Y(SeO4)F (C2/m), at 300 K / r2SCAN / frequency at which the normalised accumulated lattice thermal conductivity reaches 50% 57 cm⁻¹ / frequency at which the normalised accumulated lattice thermal conductivity reaches 90% 222 cm⁻¹
Sr$_2$InF$_7$ (P2$_1$/c), T/K = 300 / r2SCAN / frequency at which the normalised accumulated lattice thermal conductivity reaches 50% 46 cm⁻¹ / frequency at which the normalised accumulated lattice thermal conductivity reaches 90% 143 cm⁻¹
TbWB$_4$ (Pbam), T/K = 600 / r2SCAN / frequency at which the normalised accumulated lattice thermal conductivity reaches 50% 90 cm⁻¹ / frequency at which the normalised accumulated lattice thermal conductivity reaches 90% 154 cm⁻¹
Sr$_3$LaNb$_3$O$_{12}$ (R3), T/K = 300 / r2SCAN / frequency at which the normalised accumulated lattice thermal conductivity reaches 50% 61 cm⁻¹ / frequency at which the normalised accumulated lattice thermal conductivity reaches 90% 166 cm⁻¹
pyrite-type MgTe$_2$, T/K = 300 / r2SCAN+rVV10 / frequency at which the normalised accumulated lattice thermal conductivity reaches 50% 55 cm⁻¹ / frequency at which the normalised accumulated lattice thermal conductivity reaches 90% 84 cm⁻¹
orthoferrite SmFeO$_3$, T/K = 300 / r2SCAN+U / frequency at which the normalised accumulated lattice thermal conductivity reaches 50% 64 cm⁻¹ / frequency at which the normalised accumulated lattice thermal conductivity reaches 90% 220 cm⁻¹
Ca$_3$Al$_2$N$_4$ (Pnna), T/K = 300 / r2SCAN / frequency at which the normalised accumulated lattice thermal conductivity reaches 50% 85 cm⁻¹ / frequency at which the normalised accumulated lattice thermal conductivity reaches 90% 376 cm⁻¹
congolite (Fe$_3$B$_7$O$_{13}$Cl), T/K = 300 / r2SCAN+U / frequency at which the normalised accumulated lattice thermal conductivity reaches 50% 71 cm⁻¹ / frequency at which the normalised accumulated lattice thermal conductivity reaches 90% 230 cm⁻¹